When the (111) surface of fluorite-type PtSn2 (space group Fm-3m) (11.3 Å film) is calculated with DFT (PBE), the N(E) within ~0.2 eV of EF is 0.436 states/eV per atom. When the (110) surface of CoPdNi (space group I4mm) (7.3 Å film) is calculated with DFT (PBE), the N(E) within ~0.2 eV of EF is 1.199 states/eV per atom, the spin polarization near the Fermi level is -76.17 % and the maximum local spin moment is 2.016 Bohr magnetons. When the (11-20) facet of hcp Ir (thickness t = 6.9 Å) is calculated with DFT (PBE), the N(E) within ~0.2 eV of EF is 1.650 states/eV per atom. We ran DFT-LDA on IrCoNiSi6 (space group P3m1) and found that its N(E) within ~0.2 eV of EF is 0.236 states/eV per atom.